Within MACE-MPA-0 (machine-learned potential), SrAuZn2Ge (Fmm2) is found to have a shear modulus (Hill average) of 24.73 GPa, a Young's modulus (Hill average) of 65.58 GPa, an elastic constant C11 of 94.29 GPa, an elastic constant C12 of 32.03 GPa, an elastic constant C13 of 55.67 GPa and an elastic constant C33 of 96.04 GPa.
Lu_La in orthorhombic LaYO3 (Pnma) (25% Lu substitution) was studied in HSE06, where its lattice constant a equals 6.002 Å, its lattice constant b equals 8.475 Å, its lattice constant c equals 5.845 Å, its mean distance from the doped site to its 6 nearest neighbours equals 2.316 Å and its change in volume per atom equals -2.078 %.
A neutral As-on-In antisite (site 6 of 6) in In6NAs5 (P3m1) (36-atom cell) was studied in SOGGA, where its calculated gap between filled and empty levels equals 0.000 eV.
MgPbF6 (R-3) was studied in DD-RSH-CAM (remark: doubtful), where its calculated widest gap near the Fermi level equals 9.314 eV.